First-principles data

With r²SCAN+rVV10, we obtain for neutral V_Hf in HfGeTe4 [Cmc21] (Hf-rich) (remark: ends as Te on Hf's site beside a vacancy of Te) a formation energy of 4.30 eV. Calculations on the (010) surface of Hf3C2N [Immm] (ending in Hf3C2N over Hf3C2N) with DFT (r2SCAN) yield an outer atoms move out from slab middle (C) of 0.00 Å, an outer atoms move out from slab middle (Hf) of -0.11 Å and an outer atoms move out from slab middle (N) of -0.04 Å. Calculations on S_N in beta-strontium imide (at the allowed chemical potentials that minimize its formation energy) with r²SCAN with HSE06 band edges (remark: further charges may be stable) yield a formation energy with Fermi level in mid gap of 0.95 eV. Calculations on a (10-10)-oriented surface of GaGeO3 [P-31m] (top layer GaO2, then Ge2O2, from the bulk band edges) with DFT (r2SCAN) yield an ionization energy of 6.94 eV. With DFT (r2SCAN), we obtain for a (101)-oriented surface of CaLaMg [P4/nmm] (top layer a half-occupied layer of Mg, then CaLa) an outer atoms move out from slab middle (Mg) of -0.10 Å. Calculations on interstitial Cu in Cu3PSe2S2 [Pmn21] with hybrid DFT (HSE06) yield a transition level above valence band (+1/-1) of 1.06 eV and a transition level below conduction band (+1/-1) of 0.51 eV. With r²SCAN with HSE06 band edges, we obtain for N_O in zircon-type calcium chromate(VI) (at the allowed chemical potentials that minimize its formation energy) a formation energy with Fermi level at valence band top (charge +2) of 1.54 eV, a formation energy with Fermi level at valence band top (charge 0) of 4.01 eV and a formation energy with Fermi level at valence band top (charge -1) of 6.58 eV. Calculations on neutral V_O in NbO (niobium(II) oxide) [Pm-3m] (O-rich) with DFT (r2SCAN) yield a formation energy of 6.08 eV. Calculations on a (10-10)-oriented surface of LiErGe [P-62m] (top layer Er, then Ge) with DFT (r2SCAN) yield an outer atoms move out from slab middle (Er) of -0.17 Å. Calculations on a random mixed crystal of Cu1.917Ag1.083AsS4 [Pmn21] with DFT (r2SCAN) yield a volume of 19.6 Å³ per atom. Calculations on H_i in Sr3InRhO6 [R-3c] (at the allowed chemical potentials that minimize its formation energy) with r²SCAN with HSE06 band edges yield a formation energy with Fermi level in mid gap of 1.47 eV. Calculations on C_P in Ba2CaAl2P4 [C2/m] (crystallographic site 4i, (x, y, z) = (0.21, 0, 0.17)) with hybrid DFT (HSE06) yield a transition level above valence band (0/-1) of 0.04 eV and a transition level below conduction band (0/-1) of 0.97 eV. Calculations on a (210)-oriented surface of Zr3TiN4 [Pm-3m] (top layer ZrTiN2, then Zr2N2) with DFT (r2SCAN) yield a work function of 2.75 eV. Calculations on Sb_Ga in GaAl4Sb5 [Imm2] with r²SCAN+rVV10 with HSE06 band edges yield a transition level above valence band (+2/+1) of 0.42 eV, a transition level below conduction band (+2/+1) of 1.18 eV, a transition level above valence band (+1/0) of 0.84 eV, a transition level below conduction band (+1/0) of 0.76 eV, a transition level above valence band (0/-2) of 1.53 eV and a transition level below conduction band (0/-2) of 0.07 eV. With r²SCAN with HSE06 band edges, we obtain for Ga_Sr in SrGa2O4 (strontium gallate) [P21] (lattice site 2a (0.2 0 0.04), growth environment most favourable for its incorporation) a formation energy with Fermi level in mid gap of 1.33 eV. With PBE0, we obtain for the Ga_Si–Li_i center in α-quartz silicon(IV) oxide (remark: Ga_Si–Li_i(-2) can rearrange into a lower defect; the host may rearrange around Ga_Si–Li_i(-2); some electrons of Ga_Si–Li_i(-2) may be the host's own; Ga_Si–Li_i can rearrange into a lower defect) a transition level above valence band (0/-2) of 7.82 eV.